Simulation summary

Task: estimate the DFT (r2SCAN) result for Pd2Zn3Al [C2/c, #15].
Answer: bulk modulus 143 GPa

Task: estimate the DFT (r2SCAN) result for LaAuGaAl2 [Imm2, #44].
Answer: bulk modulus 91 GPa

Q: What does r2SCAN+rVV10 give for LaAg8Te6 [R-3]?
A: The bulk modulus is 33 GPa.

Task: estimate the DFT (r2SCAN) result for Sr8AgIn2 [C2/m, #12].
Answer: bulk modulus 19 GPa